DFT results

DFT-LDA run on cubic NiSn2 (#225) finished: K_0 = 109 GPa
PET-OMat-S (machine-learned potential) run on tetragonal BaTiN2 (#129) finished: K_0 = 96 GPa
rigid-ion Morse (force field) run on Mg2NiO3 (Immm) finished: K_0 = 176 GPa
DFT-LDA run on rhombohedral Pb3Bi2Te6 (#166) finished: K_0 = 44 GPa
PET-OMat-S (machine-learned potential) run on In4Al3Sb3As4 (R3m) finished: K_0 = 47 GPa
PET-MAD-S 1.6 (machine-learned potential) run on orthorhombic GaAlBAs3 (#44) finished: K_0 = 82 GPa
PET-OMAD-S (machine-learned potential) run on tetragonal PdAuAgCu (#99) finished: K_0 = 151 GPa
PET-OMAD-S (machine-learned potential) run on InGa2P2Bi (Cm) finished: K_0 = 58 GPa
HSE06 hybrid DFT run on orthorhombic BeZn3SeTe2S (#25) finished: K_0 = 60 GPa
PET-MAD-S 1.6 (machine-learned potential) run on ZnSiN2 (R3m) finished: K_0 = 186 GPa
PET-MAD-S 1.6 (machine-learned potential) run on tetragonal KCaP (#129) finished: K_0 = 26 GPa
DFT (PBEsol) run on CsGeP (P3m1) finished: K_0 = 36 GPa
DFT (PBEsol) run on tetragonal YRuGa5 (#123) finished: K_0 = 100 GPa
Stillinger-Weber (force field) run on Cd2ZnSeTe2 (P3m1) finished: K_0 = 50 GPa
PET-OMat-S (machine-learned potential) run on hexagonal FeIn2Si (#194) (remark: doubtful: it relaxed to a cell whose proportions differ from the given one's by over 8%) finished: K_0 = 92 GPa
r2SCAN meta-GGA run on rhombohedral CsBiS2 (#160) finished: K_0 = 40 GPa